DFT results

r²SCAN gives Y$_2$ScAl$_2$ (space group P4/mbm, no. 127) a nearest neighbours (Al–Al) of 2.64 Å, a nearest neighbours (Sc–Al) of 3.04 Å and a nearest neighbours (Y–Al) of 3.07 Å.
r2SCAN+rVV10 predicts that C₁₆H₂₀AuN₄NaO₄S₆ (space group P1̄, triclinic) has a nearest neighbours (O–H) of 0.97 Å, a nearest neighbours (C–H) of 1.08 Å, a nearest neighbours (C–N) of 1.35 Å, a nearest neighbours (C–C) of 1.38 Å, a nearest neighbours (N–S) of 1.62 Å and a nearest neighbours (C–S) of 1.75 Å.
r²SCAN gives Ba$_4$ZnIr$_2$O$_{10}$ (space group Cmc2$_1$, no. 36) a nearest neighbours (Ir–O) of 1.89 Å, a nearest neighbours (Zn–O) of 1.89 Å and a nearest neighbours (Ba–O) of 2.47 Å.
r²SCAN gives LaRhPN (space group P4/nmm, no. 129) a nearest neighbours (P–N) of 1.68 Å, a nearest neighbours (Rh–P) of 2.35 Å and a nearest neighbours (La–N) of 2.47 Å.
r²SCAN gives Hf$_2$Au$_3$ (space group P4/nmm, no. 129) a nearest neighbours (Hf–Au) of 2.87 Å and a nearest neighbours (Au–Au) of 2.88 Å.
r²SCAN gives MoIr$_2$ (space group Cmcm, no. 63) a nearest neighbours (Ir–Ir) of 2.70 Å and a nearest neighbours (Mo–Ir) of 2.71 Å.
r²SCAN predicts that Hf$_3$Zn$_2$Ga$_2$ (space group Immm, no. 71) has a nearest neighbours (Zn–Zn) of 2.39 Å, a nearest neighbours (Zn–Ga) of 2.47 Å, a nearest neighbours (Hf–Ga) of 2.84 Å and a nearest neighbours (Hf–Zn) of 2.89 Å.
r²SCAN gives CrFe$_3$ (space group Fm$\bar{3}$m, no. 225) a nearest neighbours (Cr–Fe) of 2.49 Å and a nearest neighbours (Fe–Fe) of 2.49 Å.
r2SCAN+rVV10 predicts that Ba2LaPaS6 (space group P21/c) has a nearest neighbours (Pa–S) of 2.63 Å, a nearest neighbours (La–S) of 2.83 Å and a nearest neighbours (Ba–S) of 3.14 Å.
r2SCAN+rVV10 gives Na$_3$Ca$_2$PaSe$_6$ (space group C2/m, no. 12) a nearest neighbours (Pa–Se) of 2.78 Å, a nearest neighbours (Ca–Se) of 2.93 Å and a nearest neighbours (Na–Se) of 2.97 Å.
r2SCAN+rVV10 gives Sn$_7$TeBr$_{12}$ (space group R$\bar{3}$, no. 148) a nearest neighbours (Sn–Br) of 2.84 Å and a nearest neighbours (Sn–Te) of 3.15 Å.
r²SCAN gives Ba$_2$AuZn$_3$Al$_4$ (space group P$\bar{4}$m2, no. 115) a nearest neighbours (Au–Al) of 2.61 Å, a nearest neighbours (Zn–Al) of 2.61 Å and a nearest neighbours (Ba–Zn) of 3.47 Å.
r2SCAN+rVV10 gives NaSrInBr$_4$ (space group Imma, no. 74) a nearest neighbours (Na–Br) of 2.89 Å, a nearest neighbours (Sr–Br) of 3.01 Å and a nearest neighbours (In–Br) of 3.11 Å.
r²SCAN gives Hf3Pt4Sb4 (space group I-42m) a nearest neighbours (Hf–Pt) of 2.67 Å and a nearest neighbours (Pt–Sb) of 2.70 Å.
r²SCAN gives CaYRh$_2$ (space group Fm$\bar{3}$m, no. 225) a nearest neighbours (Ca–Rh) of 2.94 Å and a nearest neighbours (Y–Rh) of 2.94 Å.
r²SCAN gives Ca$_2$Mn$_2$C$_2$N (space group C2/m, no. 12) a nearest neighbours (Mn–N) of 1.83 Å, a nearest neighbours (Mn–C) of 1.93 Å and a nearest neighbours (Ca–N) of 2.42 Å.
r2SCAN+rVV10 predicts that Ba$_6$As$_3$Br$_2$Cl (space group P$\bar{3}$m1, no. 164) has a nearest neighbours (Ba–As) of 3.23 Å, a nearest neighbours (Ba–Cl) of 3.38 Å and a nearest neighbours (Ba–Br) of 3.50 Å.
r²SCAN gives LaPdCd (space group P$\bar{6}$2m, no. 189) a nearest neighbours (Pd–Cd) of 2.81 Å and a nearest neighbours (La–Pd) of 3.13 Å.
r²SCAN predicts that Cs2RbPaO4 (space group P2/m) has a nearest neighbours (Pa–O) of 2.03 Å, a nearest neighbours (Rb–O) of 2.81 Å and a nearest neighbours (Cs–O) of 2.95 Å.
r²SCAN predicts that YAg3F6 (space group R-3c) has a nearest neighbours (Y–F) of 2.17 Å and a nearest neighbours (Ag–F) of 2.25 Å.
r²SCAN gives LaRhTiO$_6$ (space group C2, no. 5) a nearest neighbours (Rh–O) of 1.85 Å, a nearest neighbours (Ti–O) of 1.85 Å and a nearest neighbours (La–O) of 2.39 Å.
r²SCAN gives Cu$_2$ZrTeSeS (space group C2/m, no. 12) a nearest neighbours (Cu–S) of 2.35 Å, a nearest neighbours (Cu–Se) of 2.43 Å, a nearest neighbours (Zr–S) of 2.52 Å and a nearest neighbours (Cu–Te) of 2.57 Å.
r²SCAN gives Sr2Pd6P3 (space group P-62m) a nearest neighbours (Pd–P) of 2.40 Å and a nearest neighbours (Sr–Pd) of 2.99 Å.
r²SCAN gives MgNb$_2$Ni$_9$ (space group P4/mmm, no. 123) a nearest neighbours (Nb–Ni) of 2.49 Å, a nearest neighbours (Ni–Ni) of 2.54 Å and a nearest neighbours (Mg–Ni) of 2.57 Å.
r2SCAN+rVV10 gives Rb2Y2TeS3 (space group P3m1) a nearest neighbours (Y–S) of 2.77 Å, a nearest neighbours (Y–Te) of 3.04 Å and a nearest neighbours (Rb–S) of 3.32 Å.
r²SCAN predicts that La$_4$ScAg$_5$ (space group P4/mmm, no. 123) has a nearest neighbours (Ag–Ag) of 2.95 Å, a nearest neighbours (Sc–Ag) of 3.00 Å and a nearest neighbours (La–Ag) of 3.28 Å.
r²SCAN gives SrHgCdF6 (space group P-31c) a nearest neighbours (Cd–F) of 2.23 Å, a nearest neighbours (Hg–F) of 2.31 Å and a nearest neighbours (Sr–F) of 2.44 Å.
r²SCAN predicts that Ca$_3$MgAg$_3$ (space group C2/m, no. 12) has a nearest neighbours (Mg–Ag) of 2.72 Å, a nearest neighbours (Ag–Ag) of 2.75 Å and a nearest neighbours (Ca–Ag) of 3.14 Å.
r²SCAN predicts that HfTiAl2 (space group P4/mmm) has a nearest neighbours (Al–Al) of 2.89 Å and a nearest neighbours (Hf–Ti) of 2.89 Å.
r²SCAN gives La$_3$Mg$_3$TlIn$_2$ (space group P$\bar{6}$2m, no. 189) a nearest neighbours (Mg–In) of 3.04 Å, a nearest neighbours (Mg–Tl) of 3.08 Å and a nearest neighbours (La–Tl) of 3.34 Å.
r²SCAN gives L12 Pt$_3$In (space group Pm$\bar{3}$m, no. 221) a nearest neighbours (Pt–In) of 2.84 Å and a nearest neighbours (Pt–Pt) of 2.84 Å.
r²SCAN predicts that Sr$_2$TbPaO$_6$ (space group P2$_1$/c, no. 14) has a nearest neighbours (Pa–O) of 2.18 Å, a nearest neighbours (Tb–O) of 2.28 Å and a nearest neighbours (Sr–O) of 2.50 Å.